At the DFT (LDA) level, the point defect Li_Ag in tetragonal Mg2Au2Ag (space group P4/mbm) (substituted fraction x = 1/8) shows a DOS within ~0.4 eV of E_F of 0.301 states/eV per atom.

At the DFT-PBEsol level, the point defect Au_Pd (next to 8 Fe and 4 Pd) in tetragonal Mn3Fe2Pd2Ni3 (space group P4mm) (25% Au doping) shows a DOS within ~0.4 eV of E_F of 0.848 states/eV per atom, an electron spin polarization in an energy window around E_F of -38.55 %, a net μ_spin per cell of 38.38 μ_B and a largest local spin magnetic moment μ_spin of 3.555 μ_B.

At the DFT-r2SCAN level, orthorhombic YLu2Au5 (space group Amm2) shows a DOS within ~0.4 eV of E_F of 0.511 states/eV per atom, a Voigt–Reuss–Hill shear modulus of 37.07 GPa, an E_VRH of 99.63 GPa, a highest zone-center phonon frequency of the computed cell of 162.7 cm-1, a polycrystalline Poisson's ratio ν (Hill average) of 0.344 and a v_L (polycrystal) of 3.355 km s⁻¹.

According to DFT-r2SCAN, the point defect Pd_Cu (site 1 of 2) in hexagonal YbCu2 (space group P63/mmc) (substituted fraction x = 1/24) (remark: doubtful: the average over energy may be far from the value at the Fermi level itself, and can even change the other way) has a DOS within ~0.4 eV of E_F of 2.756 states/eV per atom.

At the r²SCAN+D3(BJ) level, the point defect Ga_Zn in hexagonal ZnC (space group P63/mmc) (6.25% Ga doping) shows a DOS within ~0.4 eV of E_F of 0.132 states/eV per atom.

At the DFT (LDA) level, monoclinic Zr2Pt2TeS2Se5 (space group Pm) shows a DOS within ~0.4 eV of E_F of 0.183 states/eV per atom.

At the DFT-r2SCAN level, a neutral H interstitial in Ba4SbS2 (space group P21/m) (28-atom cell) shows a DOS within ~0.4 eV of E_F of 0.455 states/eV per atom.

At the r²SCAN+SOC level, the point defect Zn_Ta (6-fold site) in epsilon-tantalum(III) nitride (space group P-62m) (substituted fraction x = 1/18) shows a DOS within ~0.4 eV of E_F of 0.152 states/eV per atom.

According to HSEsol, Sc substituting for Ba in cubic perovskite BaMoO3 (space group Pm-3m) (14.3% Sc) (remark: doubtful: the cell's symmetry or starting geometry may have kept it from a lower structure) has a DOS within ~0.4 eV of E_F of 0.367 states/eV per atom.

According to SG4, the point defect Au_Pd in orthorhombic PtPdSi (space group Pnma) (substituted fraction x = 1/8) has a DOS within ~0.4 eV of E_F of 0.172 states/eV per atom.

According to DFT-HSE06, the point defect Ti_Nb (next to 4 Ge, 4 Nb, 4 Ni and 1 Si) in tetragonal Nb2Ni2GeSi (space group P4mm) (substituted fraction x = 1/8) has a DOS within ~0.4 eV of E_F of 0.562 states/eV per atom.

At the DFT-HSE06 level, hexagonal La5ZnPb3 (space group P63/mcm) shows a DOS within ~0.4 eV of E_F of 0.846 states/eV per atom, a Voigt–Reuss–Hill shear modulus of 23.93 GPa, an E_VRH of 61.84 GPa, a second-order elastic constant C11 of 95.17 GPa, a second-order elastic constant C12 of 46.34 GPa and a second-order elastic constant C13 of 29.66 GPa.

At the DFT-r2SCAN level, a neutral Ni vacancy (site 2 of 2) in MnNi6Zn (space group P4/mmm) (32-atom cell) shows a DOS within ~0.4 eV of E_F of 0.749 states/eV per atom, an electron spin polarization in an energy window around E_F of -46.52 %, a net μ_spin per cell of 26.7 μ_B and a largest local spin magnetic moment μ_spin of 3.674 μ_B.

According to HSE12s, the neutral point defect v_In in tetragonal Ni5InTe (space group P4/mmm) (supercell size: 28 atoms) has a DOS within ~0.4 eV of E_F of 0.336 states/eV per atom.

At the DFT-r2SCAN level, the neutral point defect Va_Mo (next to 8 Mo) in cubic V3Mo5 (space group Im-3m) (supercell size: 32 atoms) shows a DOS within ~0.4 eV of E_F of 0.751 states/eV per atom.

At the DFT-HSE06 level, the point defect In_Ga (9-fold site) in tetragonal MnGa5 (space group I4/mcm) (substituted fraction x = 1/20) shows a DOS within ~0.4 eV of E_F of 0.356 states/eV per atom, an electron spin polarization in an energy window around E_F of -36.47 %, a net μ_spin per cell of 12.25 μ_B and a largest local spin magnetic moment μ_spin of 3.510 μ_B.

According to DFT-HSE06, the point defect Cd_Mg in monoclinic MgIn2 (space group C2/c) (substituted fraction x = 1/8) has a DOS within ~0.4 eV of E_F of 0.359 states/eV per atom.

At the rev-vdW-DF2 level, the point defect Pb_Bi (site 2 of 3) in monoclinic Sc3Bi2Se (space group C2/m) (substituted fraction x = 1/12) shows a DOS within ~0.4 eV of E_F of 0.451 states/eV per atom.

According to DFT-HSE06, a neutral La-on-Zn antisite in LaNi4Zn2 (space group I4/mmm) (28-atom cell) has a DOS within ~0.4 eV of E_F of 0.403 states/eV per atom.

At the DFT-r2SCAN level, the neutral point defect v_Au (site 5 of 7) in orthorhombic Au12CuIn3 (space group Amm2) (supercell size: 32 atoms) shows a DOS within ~0.4 eV of E_F of 0.311 states/eV per atom.

At the SCAN+rVV10 level, the neutral point defect H_i in trigonal Ba2Rh (space group P-3m1) (supercell size: 27 atoms) shows a DOS within ~0.4 eV of E_F of 0.593 states/eV per atom.

At the DFT-HSE06 level, the neutral point defect v_H in hexagonal CeIrAlH2 (space group P63/mmc) (supercell size: 30 atoms) shows a DOS within ~0.4 eV of E_F of 0.296 states/eV per atom, an electron spin polarization in an energy window around E_F of -2.54 % and a largest local spin magnetic moment μ_spin of 0.931 μ_B.

At the SG4 level, trigonal Hf4SSe6Te (space group P3m1) shows a DOS within ~0.4 eV of E_F of 0.155 states/eV per atom.

At the DFT-r2SCAN level, the neutral point defect Nb_Sn (next to 1 Hf, 4 Nb and 4 Zr) in tetragonal HfZrNb2Sn2 (space group I4mm) (supercell size: 30 atoms) shows a DOS within ~0.4 eV of E_F of 0.607 states/eV per atom.